Relaxed structures from a DFT study of Ta(CH3O)4(NH) adsorbed on N-terminated ε-TaN(10-11)

They can include metastable forms and reference structures, such as a clean host or a free molecule. Learned potentials proposed many of the starting structures, and made any amorphous part.

A slab (C4H13N85O4Ta85), relaxed in rev-vdW-DF2 with the first 98 atoms held:
191
Lattice="14.9646 0 0 -5.2147 13.088 0 0 0 27.5" pbc="T T F"
N 11.251 1.442 6
N 1.955 3.312 6
N 7.623 5.182 6
N -1.673 7.051 6
N 3.996 8.921 6
N 9.664 10.791 6
N 0.368 12.661 6
Ta 7.607 0.112 6.553
Ta 13.276 1.981 6.553
Ta 3.98 3.851 6.553
Ta 9.648 5.721 6.553
Ta 0.352 7.59 6.553
Ta 6.02 9.46 6.553
Ta -3.276 11.33 6.553
N 3.023 0.073 6.961
Ta 1.599 1.541 6.961
N 8.692 1.943 6.961
Ta 7.267 3.411 6.961
N -0.604 3.812 6.961
Ta -2.029 5.281 6.961
N 5.064 5.682 6.961
Ta 3.64 7.15 6.961
N 10.732 7.552 6.961
Ta 9.308 9.02 6.961
N 1.436 9.422 6.961
Ta 0.012 10.89 6.961
N 7.105 11.291 6.961
Ta 5.68 12.76 6.961
Ta 4.886 1.101 7.369
Ta 10.555 2.971 7.369
Ta 1.259 4.841 7.369
Ta 6.927 6.711 7.369
Ta -2.369 8.58 7.369
Ta 3.3 10.45 7.369
Ta 8.968 12.32 7.369
N -0.182 1.239 7.922
N 5.487 3.109 7.922
N 11.155 4.979 7.922
N 1.859 6.848 7.922
N 7.527 8.718 7.922
N -1.769 10.588 7.922
N 3.9 12.457 7.922
N 6.716 0.673 8.447
N 12.385 2.542 8.447
N 3.089 4.412 8.447
N 8.757 6.282 8.447
N -0.539 8.151 8.447
N 5.129 10.021 8.447
N -4.167 11.891 8.447
Ta 8.741 1.212 9
Ta -0.555 3.081 9
Ta 5.113 4.951 9
Ta 10.782 6.821 9
Ta 1.486 8.69 9
Ta 7.154 10.56 9
Ta -2.142 12.43 9
Ta 12.029 0.772 9.408
N 4.157 1.173 9.408
Ta 2.733 2.641 9.408
N 9.826 3.043 9.408
Ta 8.401 4.511 9.408
N 0.529 4.912 9.408
Ta -0.895 6.381 9.408
N 6.198 6.782 9.408
Ta 4.773 8.251 9.408
N -3.098 8.652 9.408
Ta 10.442 10.12 9.408
N 2.57 10.521 9.408
Ta 1.146 11.99 9.408
N 8.239 12.391 9.408
Ta 0.352 0.332 9.816
Ta 6.02 2.201 9.816
Ta 11.689 4.071 9.816
Ta 2.393 5.941 9.816
Ta 8.061 7.811 9.816
Ta -1.235 9.68 9.816
Ta 4.433 11.55 9.816
N 10.248 0.469 10.369
N 0.952 2.339 10.369
N 6.62 4.209 10.369
N 12.289 6.078 10.369
N 2.993 7.948 10.369
N 8.661 9.818 10.369
N -0.635 11.688 10.369
N 7.85 1.772 10.894
N -1.446 3.642 10.894
N 4.223 5.512 10.894
N 9.891 7.382 10.894
N 0.595 9.251 10.894
N 6.263 11.121 10.894
N -3.033 12.991 10.894
Ta 4.206 0.442 11.447
Ta 9.875 2.312 11.447
Ta 0.579 4.181 11.447
Ta 6.247 6.051 11.447
Ta -3.049 7.921 11.447
Ta 2.619 9.79 11.447
Ta 8.288 11.66 11.447
Ta 9.559 5.611 11.85
N 7.323 7.89 11.843
N -1.963 9.741 11.847
Ta -3.376 11.214 11.847
N 3.707 11.618 11.844
Ta 2.293 13.084 11.849
N 14.59 0.396 11.857
Ta 13.176 1.865 11.852
N 5.3 2.258 11.851
Ta 3.887 3.732 11.853
N 10.963 4.135 11.857
N 1.676 6.007 11.86
Ta 0.264 7.477 11.851
Ta 5.914 9.356 11.863
Ta 1.484 1.434 12.263
Ta 7.156 3.294 12.258
Ta 12.825 5.172 12.271
Ta 3.529 7.053 12.277
Ta 9.201 8.902 12.297
Ta -0.096 10.777 12.261
Ta 5.566 12.652 12.268
N 11.389 1.574 12.796
N 2.095 3.449 12.795
N 7.759 5.311 12.781
N -1.522 7.184 12.785
N 4.135 9.049 12.806
N 9.802 10.926 12.796
N 0.507 12.792 12.789
N 3.302 0.971 13.33
N 8.975 2.839 13.331
N -0.317 4.701 13.334
N 1.715 10.314 13.329
N 7.376 12.166 13.344
N 5.327 6.547 13.381
N 11.036 8.418 13.408
Ta 5.384 1.597 13.933
Ta 11.05 3.479 13.938
Ta 1.757 5.357 13.933
Ta 7.353 7.16 13.871
Ta -1.856 9.081 13.914
Ta 3.785 10.947 13.907
Ta 9.472 12.828 13.931
Ta 4.928 4.716 14.247
Ta -2.3 12.253 14.243
Ta 8.56 1.041 14.27
N 0.757 1.568 14.316
Ta -0.749 2.909 14.272
N 6.458 3.391 14.328
N 2.811 7.18 14.333
Ta 1.309 8.526 14.271
N 8.486 8.987 14.339
N -0.808 10.896 14.322
N 4.838 12.782 14.319
N 12.148 5.272 14.356
Ta 10.667 6.631 14.392
Ta 6.984 10.455 14.406
Ta 11.954 0.734 14.597
Ta 2.655 2.611 14.588
Ta 8.315 4.468 14.57
Ta -0.955 6.351 14.586
Ta 1.061 11.964 14.595
Ta 4.69 8.213 14.679
Ta 10.417 10.104 14.676
N 5.156 10.1 15.128
N -4.035 11.969 15.14
N 6.808 0.692 15.164
N 12.469 2.564 15.164
N 3.175 4.439 15.154
N 8.734 6.329 15.232
N -0.447 8.185 15.161
N 6.414 7.577 15.827
H 6.239 6.62 16.178
Ta 8.533 8.097 16.318
O 10.563 7.166 16.445
O 7.469 9.943 16.476
O 10.012 9.654 16.631
H -2.84 8.357 17.189
H 12.331 6.58 17.336
C 11.602 7.409 17.388
H 6.242 11.293 17.45
H 5.752 9.584 17.61
C 6.618 10.264 17.57
H 9.294 11.331 17.639
C 10.05 10.541 17.759
H -3.918 11 17.806
O 8.276 7.688 18.168
H 11.164 7.429 18.399
H 7.19 10.193 18.509
H 6.338 7.206 18.724
H 9.854 9.96 18.673
C 7.357 7.263 19.145
H 7.648 6.267 19.517
H 7.351 7.966 19.994

A slab (C4H13N85O4Ta85), relaxed in rev-vdW-DF2 with the first 98 atoms held:
191
Lattice="14.9646 0 0 -5.2147 13.088 0 0 0 27.5" pbc="T T F"
N 11.251 1.442 6
N 1.955 3.312 6
N 7.623 5.182 6
N -1.673 7.051 6
N 3.996 8.921 6
N 9.664 10.791 6
N 0.368 12.661 6
Ta 7.607 0.112 6.553
Ta 13.276 1.981 6.553
Ta 3.98 3.851 6.553
Ta 9.648 5.721 6.553
Ta 0.352 7.59 6.553
Ta 6.02 9.46 6.553
Ta -3.276 11.33 6.553
N 3.023 0.073 6.961
Ta 1.599 1.541 6.961
N 8.692 1.943 6.961
Ta 7.267 3.411 6.961
N -0.604 3.812 6.961
Ta -2.029 5.281 6.961
N 5.064 5.682 6.961
Ta 3.64 7.15 6.961
N 10.732 7.552 6.961
Ta 9.308 9.02 6.961
N 1.436 9.422 6.961
Ta 0.012 10.89 6.961
N 7.105 11.291 6.961
Ta 5.68 12.76 6.961
Ta 4.886 1.101 7.369
Ta 10.555 2.971 7.369
Ta 1.259 4.841 7.369
Ta 6.927 6.711 7.369
Ta -2.369 8.58 7.369
Ta 3.3 10.45 7.369
Ta 8.968 12.32 7.369
N -0.182 1.239 7.922
N 5.487 3.109 7.922
N 11.155 4.979 7.922
N 1.859 6.848 7.922
N 7.527 8.718 7.922
N -1.769 10.588 7.922
N 3.9 12.457 7.922
N 6.716 0.673 8.447
N 12.385 2.542 8.447
N 3.089 4.412 8.447
N 8.757 6.282 8.447
N -0.539 8.151 8.447
N 5.129 10.021 8.447
N -4.167 11.891 8.447
Ta 8.741 1.212 9
Ta -0.555 3.081 9
Ta 5.113 4.951 9
Ta 10.782 6.821 9
Ta 1.486 8.69 9
Ta 7.154 10.56 9
Ta -2.142 12.43 9
Ta 12.029 0.772 9.408
N 4.157 1.173 9.408
Ta 2.733 2.641 9.408
N 9.826 3.043 9.408
Ta 8.401 4.511 9.408
N 0.529 4.912 9.408
Ta -0.895 6.381 9.408
N 6.198 6.782 9.408
Ta 4.773 8.251 9.408
N -3.098 8.652 9.408
Ta 10.442 10.12 9.408
N 2.57 10.521 9.408
Ta 1.146 11.99 9.408
N 8.239 12.391 9.408
Ta 0.352 0.332 9.816
Ta 6.02 2.201 9.816
Ta 11.689 4.071 9.816
Ta 2.393 5.941 9.816
Ta 8.061 7.811 9.816
Ta -1.235 9.68 9.816
Ta 4.433 11.55 9.816
N 10.248 0.469 10.369
N 0.952 2.339 10.369
N 6.62 4.209 10.369
N 12.289 6.078 10.369
N 2.993 7.948 10.369
N 8.661 9.818 10.369
N -0.635 11.688 10.369
N 7.85 1.772 10.894
N -1.446 3.642 10.894
N 4.223 5.512 10.894
N 9.891 7.382 10.894
N 0.595 9.251 10.894
N 6.263 11.121 10.894
N -3.033 12.991 10.894
Ta 4.206 0.442 11.447
Ta 9.875 2.312 11.447
Ta 0.579 4.181 11.447
Ta 6.247 6.051 11.447
Ta -3.049 7.921 11.447
Ta 2.619 9.79 11.447
Ta 8.288 11.66 11.447
N 14.579 0.411 11.843
N 5.292 2.262 11.847
Ta 3.879 3.735 11.847
N 10.962 4.139 11.844
Ta 9.548 5.605 11.849
Ta -3.365 11.22 11.85
Ta 13.17 1.877 11.863
N 1.666 6.005 11.857
Ta 0.252 7.474 11.852
N 7.341 7.867 11.851
Ta 5.928 9.341 11.853
N -1.96 9.744 11.857
N 3.716 11.616 11.86
Ta 2.304 13.086 11.851
Ta 1.492 1.424 12.297
Ta 7.159 3.298 12.261
Ta 12.821 5.173 12.268
Ta 3.525 7.043 12.263
Ta 9.197 8.903 12.258
Ta -0.099 10.781 12.271
Ta 5.569 12.662 12.277
N 11.39 1.57 12.806
N 2.093 3.447 12.796
N 7.762 5.313 12.789
N -1.535 7.183 12.796
N 4.136 9.058 12.795
N 9.8 10.92 12.781
N 0.518 12.793 12.786
N 8.97 2.836 13.329
N -0.333 4.687 13.344
N 5.342 6.58 13.33
N 11.016 8.448 13.331
N 1.724 10.31 13.334
N 3.327 0.939 13.409
N 7.368 12.156 13.381
Ta 5.399 1.601 13.914
Ta 11.04 3.468 13.907
Ta 1.763 5.349 13.931
Ta 7.425 7.206 13.933
Ta -1.873 9.088 13.938
Ta 3.797 10.967 13.933
Ta 9.394 12.769 13.871
Ta 4.955 4.774 14.243
Ta 6.968 10.325 14.247
Ta 8.565 1.047 14.271
N 0.777 1.509 14.339
N 6.447 3.416 14.322
N 12.093 5.304 14.319
Ta 10.6 6.651 14.27
N 2.798 7.177 14.316
Ta 1.292 8.519 14.272
N 8.499 9 14.328
N 4.851 12.789 14.333
Ta -0.726 2.977 14.406
N -0.776 10.881 14.356
Ta -2.257 12.24 14.392
Ta 8.317 4.486 14.595
Ta -0.97 6.344 14.597
Ta 4.695 8.22 14.588
Ta 10.356 10.077 14.571
Ta 1.086 11.96 14.587
Ta 11.945 0.734 14.679
Ta 2.708 2.626 14.675
N 12.411 2.621 15.128
N 3.22 4.49 15.14
N 6.808 0.707 15.161
N 8.849 6.301 15.164
N -0.455 8.174 15.164
N 5.216 10.048 15.154
N -4.19 11.938 15.232
N 13.67 0.099 15.827
H 8.279 12.23 16.178
Ta 0.824 0.618 16.318
O -2.362 12.776 16.446
O -0.24 2.465 16.475
O 2.302 2.175 16.631
H 4.415 0.879 17.188
H -0.595 12.19 17.339
H -1.468 3.815 17.448
C -1.324 13.019 17.389
H 13.007 2.107 17.61
C -1.092 2.787 17.569
H 1.586 3.855 17.635
C 2.339 3.064 17.757
H 3.337 3.521 17.805
O 0.565 0.21 18.168
H -1.762 13.042 18.4
H -0.519 2.717 18.508
H 2.14 2.485 18.671
H 8.377 12.808 18.719
C 9.393 12.878 19.144
H 9.689 11.889 19.53
H 14.59 0.503 19.984

A slab (C4H13N85O4Ta85), relaxed in rev-vdW-DF2 with the first 98 atoms held:
191
Lattice="14.9646 0 0 -5.2147 13.088 0 0 0 27.5" pbc="T T F"
N 11.251 1.442 6
N 1.955 3.312 6
N 7.623 5.182 6
N -1.673 7.051 6
N 3.996 8.921 6
N 9.664 10.791 6
N 0.368 12.661 6
Ta 7.607 0.112 6.553
Ta 13.276 1.981 6.553
Ta 3.98 3.851 6.553
Ta 9.648 5.721 6.553
Ta 0.352 7.59 6.553
Ta 6.02 9.46 6.553
Ta -3.276 11.33 6.553
N 3.023 0.073 6.961
Ta 1.599 1.541 6.961
N 8.692 1.943 6.961
Ta 7.267 3.411 6.961
N -0.604 3.812 6.961
Ta -2.029 5.281 6.961
N 5.064 5.682 6.961
Ta 3.64 7.15 6.961
N 10.732 7.552 6.961
Ta 9.308 9.02 6.961
N 1.436 9.422 6.961
Ta 0.012 10.89 6.961
N 7.105 11.291 6.961
Ta 5.68 12.76 6.961
Ta 4.886 1.101 7.369
Ta 10.555 2.971 7.369
Ta 1.259 4.841 7.369
Ta 6.927 6.711 7.369
Ta -2.369 8.58 7.369
Ta 3.3 10.45 7.369
Ta 8.968 12.32 7.369
N -0.182 1.239 7.922
N 5.487 3.109 7.922
N 11.155 4.979 7.922
N 1.859 6.848 7.922
N 7.527 8.718 7.922
N -1.769 10.588 7.922
N 3.9 12.457 7.922
N 6.716 0.673 8.447
N 12.385 2.542 8.447
N 3.089 4.412 8.447
N 8.757 6.282 8.447
N -0.539 8.151 8.447
N 5.129 10.021 8.447
N -4.167 11.891 8.447
Ta 8.741 1.212 9
Ta -0.555 3.081 9
Ta 5.113 4.951 9
Ta 10.782 6.821 9
Ta 1.486 8.69 9
Ta 7.154 10.56 9
Ta -2.142 12.43 9
Ta 12.029 0.772 9.408
N 4.157 1.173 9.408
Ta 2.733 2.641 9.408
N 9.826 3.043 9.408
Ta 8.401 4.511 9.408
N 0.529 4.912 9.408
Ta -0.895 6.381 9.408
N 6.198 6.782 9.408
Ta 4.773 8.251 9.408
N -3.098 8.652 9.408
Ta 10.442 10.12 9.408
N 2.57 10.521 9.408
Ta 1.146 11.99 9.408
N 8.239 12.391 9.408
Ta 0.352 0.332 9.816
Ta 6.02 2.201 9.816
Ta 11.689 4.071 9.816
Ta 2.393 5.941 9.816
Ta 8.061 7.811 9.816
Ta -1.235 9.68 9.816
Ta 4.433 11.55 9.816
N 10.248 0.469 10.369
N 0.952 2.339 10.369
N 6.62 4.209 10.369
N 12.289 6.078 10.369
N 2.993 7.948 10.369
N 8.661 9.818 10.369
N -0.635 11.688 10.369
N 7.85 1.772 10.894
N -1.446 3.642 10.894
N 4.223 5.512 10.894
N 9.891 7.382 10.894
N 0.595 9.251 10.894
N 6.263 11.121 10.894
N -3.033 12.991 10.894
Ta 4.206 0.442 11.447
Ta 9.875 2.312 11.447
Ta 0.579 4.181 11.447
Ta 6.247 6.051 11.447
Ta -3.049 7.921 11.447
Ta 2.619 9.79 11.447
Ta 8.288 11.66 11.447
N 14.589 0.398 11.85
Ta 3.884 3.735 11.85
Ta 0.259 7.477 11.847
Ta 5.931 9.346 11.85
N -1.965 9.749 11.85
N 3.701 11.618 11.841
Ta 13.177 1.866 11.851
N 5.298 2.263 11.856
N 10.969 4.128 11.853
Ta 9.557 5.602 11.852
N 1.667 6.004 11.853
N 7.343 7.876 11.859
Ta -3.373 11.222 11.864
Ta 2.279 13.083 11.861
Ta 1.479 1.443 12.26
Ta 7.156 3.302 12.264
Ta 12.828 5.162 12.262
Ta 3.53 7.039 12.267
Ta 9.195 8.92 12.274
Ta -0.101 10.772 12.309
Ta 5.57 12.648 12.262
N 11.392 1.575 12.792
N 2.097 3.451 12.793
N 7.763 5.318 12.794
N -1.532 7.175 12.784
N 4.142 9.054 12.782
N 9.802 10.92 12.8
N 0.498 12.775 12.844
N 3.294 0.986 13.314
N 8.972 2.834 13.334
N -0.319 4.703 13.33
N 5.348 6.569 13.331
N 7.381 12.182 13.329
N 10.999 8.417 13.381
N 1.743 10.317 13.385
Ta 5.388 1.61 13.928
Ta 11.053 3.471 13.933
Ta 1.753 5.345 13.938
Ta 7.42 7.223 13.933
Ta -1.922 9.004 13.878
Ta 3.81 10.959 13.9
Ta 9.441 12.822 13.919
Ta 10.597 6.588 14.249
Ta 8.571 1.025 14.25
N 0.763 1.561 14.316
Ta -0.733 2.912 14.274
N 6.431 3.431 14.316
Ta 4.928 4.777 14.271
N 12.126 5.267 14.326
N 2.823 7.159 14.329
Ta 1.34 8.495 14.313
N 8.475 9.048 14.329
Ta 6.976 10.396 14.27
Ta -2.363 12.33 14.261
N 4.859 12.767 14.319
N -0.89 10.873 14.414
Ta 11.952 0.746 14.596
Ta 2.658 2.612 14.594
Ta 8.325 4.483 14.588
Ta -0.956 6.341 14.585
Ta 4.724 8.224 14.578
Ta 10.345 10.08 14.652
Ta 1.087 11.949 14.768
N 6.833 0.739 15.144
N -4.094 11.981 15.116
N 12.477 2.565 15.162
N 3.18 4.44 15.161
N 8.842 6.311 15.154
N -0.502 8.193 15.246
N 5.213 10.058 15.16
N -2.896 9.443 15.781
O 1.274 9.907 15.987
H -3.072 8.509 16.188
Ta -0.962 10.11 16.436
O 0.257 11.919 16.698
H 3.181 10.061 16.818
C 2.161 9.778 17.118
H 4.376 0.534 17.234
H 0.03 7.076 17.533
H 2.15 8.735 17.475
H -4.102 11.032 17.473
O -2.053 11.322 17.47
H 6.133 0.565 17.577
C 0.02 13.022 17.58
O -0.699 8.976 17.949
H 1.819 10.443 17.924
C -3.262 11.194 18.172
C -0.328 7.691 18.38
H -0.187 12.635 18.587
H -3.452 12.122 18.733
H -1.194 7.193 18.846
H -3.208 10.343 18.874
H 0.475 7.764 19.131

A slab (C4H13N85O4Ta85), relaxed in rev-vdW-DF2 with the first 98 atoms held:
191
Lattice="14.9646 0 0 -5.2147 13.088 0 0 0 27.5" pbc="T T F"
N 11.251 1.442 6
N 1.955 3.312 6
N 7.623 5.182 6
N -1.673 7.051 6
N 3.996 8.921 6
N 9.664 10.791 6
N 0.368 12.661 6
Ta 7.607 0.112 6.553
Ta 13.276 1.981 6.553
Ta 3.98 3.851 6.553
Ta 9.648 5.721 6.553
Ta 0.352 7.59 6.553
Ta 6.02 9.46 6.553
Ta -3.276 11.33 6.553
N 3.023 0.073 6.961
Ta 1.599 1.541 6.961
N 8.692 1.943 6.961
Ta 7.267 3.411 6.961
N -0.604 3.812 6.961
Ta -2.029 5.281 6.961
N 5.064 5.682 6.961
Ta 3.64 7.15 6.961
N 10.732 7.552 6.961
Ta 9.308 9.02 6.961
N 1.436 9.422 6.961
Ta 0.012 10.89 6.961
N 7.105 11.291 6.961
Ta 5.68 12.76 6.961
Ta 4.886 1.101 7.369
Ta 10.555 2.971 7.369
Ta 1.259 4.841 7.369
Ta 6.927 6.711 7.369
Ta -2.369 8.58 7.369
Ta 3.3 10.45 7.369
Ta 8.968 12.32 7.369
N -0.182 1.239 7.922
N 5.487 3.109 7.922
N 11.155 4.979 7.922
N 1.859 6.848 7.922
N 7.527 8.718 7.922
N -1.769 10.588 7.922
N 3.9 12.457 7.922
N 6.716 0.673 8.447
N 12.385 2.542 8.447
N 3.089 4.412 8.447
N 8.757 6.282 8.447
N -0.539 8.151 8.447
N 5.129 10.021 8.447
N -4.167 11.891 8.447
Ta 8.741 1.212 9
Ta -0.555 3.081 9
Ta 5.113 4.951 9
Ta 10.782 6.821 9
Ta 1.486 8.69 9
Ta 7.154 10.56 9
Ta -2.142 12.43 9
Ta 12.029 0.772 9.408
N 4.157 1.173 9.408
Ta 2.733 2.641 9.408
N 9.826 3.043 9.408
Ta 8.401 4.511 9.408
N 0.529 4.912 9.408
Ta -0.895 6.381 9.408
N 6.198 6.782 9.408
Ta 4.773 8.251 9.408
N -3.098 8.652 9.408
Ta 10.442 10.12 9.408
N 2.57 10.521 9.408
Ta 1.146 11.99 9.408
N 8.239 12.391 9.408
Ta 0.352 0.332 9.816
Ta 6.02 2.201 9.816
Ta 11.689 4.071 9.816
Ta 2.393 5.941 9.816
Ta 8.061 7.811 9.816
Ta -1.235 9.68 9.816
Ta 4.433 11.55 9.816
N 10.248 0.469 10.369
N 0.952 2.339 10.369
N 6.62 4.209 10.369
N 12.289 6.078 10.369
N 2.993 7.948 10.369
N 8.661 9.818 10.369
N -0.635 11.688 10.369
N 7.85 1.772 10.894
N -1.446 3.642 10.894
N 4.223 5.512 10.894
N 9.891 7.382 10.894
N 0.595 9.251 10.894
N 6.263 11.121 10.894
N -3.033 12.991 10.894
Ta 4.206 0.442 11.447
Ta 9.875 2.312 11.447
Ta 0.579 4.181 11.447
Ta 6.247 6.051 11.447
Ta -3.049 7.921 11.447
Ta 2.619 9.79 11.447
Ta 8.288 11.66 11.447
Ta 0.26 7.476 11.842
N -1.966 9.748 11.843
N 3.701 11.614 11.847
N 14.59 0.398 11.851
Ta 13.177 1.865 11.851
N 5.295 2.266 11.856
Ta 3.882 3.736 11.85
N 10.967 4.128 11.851
Ta 9.556 5.603 11.853
N 1.668 6.004 11.854
N 7.344 7.878 11.86
Ta 5.93 9.347 11.852
Ta -3.37 11.223 11.865
Ta 2.284 13.084 11.852
Ta 1.479 1.441 12.262
Ta 7.154 3.304 12.263
Ta 12.825 5.16 12.259
Ta 3.529 7.043 12.27
Ta 9.197 8.923 12.276
Ta -0.099 10.764 12.308
Ta 5.571 12.648 12.262
N 11.39 1.573 12.792
N 2.095 3.449 12.794
N 7.763 5.319 12.795
N -1.533 7.172 12.779
N 4.142 9.058 12.787
N 9.807 10.922 12.805
N 0.495 12.789 12.808
N 3.293 0.976 13.321
N 8.971 2.839 13.332
N -0.321 4.701 13.328
N 5.351 6.572 13.332
N 7.385 12.183 13.33
N 10.999 8.416 13.379
N 1.735 10.304 13.424
Ta 5.382 1.615 13.931
Ta 11.051 3.468 13.933
Ta 1.755 5.346 13.935
Ta 7.423 7.228 13.933
Ta -1.93 9.01 13.871
Ta 3.811 10.959 13.914
Ta 9.452 12.822 13.922
Ta 8.576 1.033 14.246
Ta 10.595 6.587 14.247
N 0.76 1.565 14.317
Ta -0.737 2.911 14.272
N 6.425 3.438 14.316
Ta 4.922 4.782 14.271
N 12.123 5.26 14.324
N 2.844 7.145 14.347
N 8.48 9.052 14.331
Ta 6.979 10.398 14.272
Ta -2.331 12.312 14.275
N 4.858 12.769 14.321
Ta 1.36 8.493 14.369
N -0.85 10.848 14.412
Ta 11.953 0.744 14.595
Ta 2.655 2.61 14.596
Ta 8.323 4.484 14.588
Ta -0.972 6.326 14.577
Ta 4.72 8.225 14.584
Ta 10.364 10.084 14.661
Ta 1.086 11.99 14.699
N 6.836 0.759 15.142
N -4.072 11.984 15.12
N 12.475 2.564 15.162
N 3.175 4.437 15.163
N 8.842 6.311 15.154
N -0.543 8.176 15.207
N 5.219 10.059 15.161
N -2.885 9.448 15.783
H -3.088 8.529 16.211
O 1.315 9.172 16.351
Ta -0.839 9.95 16.437
O 0.568 11.597 16.642
H 2.849 10.389 17.111
H 3.12 8.621 17.204
C 2.358 9.419 17.288
H -3.872 11.205 17.547
O -1.804 11.259 17.484
H -1.404 6.76 17.628
H 5.053 0.139 17.718
H 0.352 7.12 17.741
H 1.621 13.007 17.72
C 0.653 12.491 17.766
O -0.921 8.75 17.942
C -0.643 7.387 18.14
C -3 11.228 18.224
H 1.938 9.393 18.307
H 0.568 11.908 18.694
H -3.061 12.135 18.847
H -3.019 10.335 18.873
H -0.686 7.151 19.215
